Simulation summary

Crystal  Symmetry  Case  Theory  Result  lab value
cubic Co-Pt compound CoPt  Pm-3m  in the CoTi lattice  RPBE  net moment 1.17 μB/atom  unstrained CoPt (CuAu type, P4/mmm): saturation moment per atom = 1 μB (0 K, ordered state)
tetragonal calcium copper iron oxide Ca2CuFeO4  P4/mmm  -  SevenNet-l3i5 (machine-learned potential)  volume 12.4 Å³/atom  -